First-principles data

At the vdW-DF3-opt2 level, the (100) face of Cu2O (cuprous oxide) (Cmcm, no. 63) (t_film = 3.7 Å) (remark: doubtful: it includes the strain energy of another functional's geometry) shows a surface energy of 0.7 J/m².
At the DFT-LDA level, a (100)-oriented Ru3RhAl4 surface (I4/mmm, no. 139) (t_film = 6.3 Å) (remark: doubtful: it includes the strain energy of another functional's geometry) shows a surface energy of 2.8 J/m².